Crystal; Symmetry; Case; Theory; Remark; Hole capture barrier Eb (classical, CCD, initial charge state q = -1) [eV]
monoclinic IGZO; P2/m; Al(Zn)–O(i) complex, ordered cation arrangement, net magnetization 1 μB (q = 0), 0 μB (q = -1); r2SCAN; "one charge is never the lowest (negative U); from an extrapolated curve; such barriers missed their lab check, and real ones can be far lower"; 0.00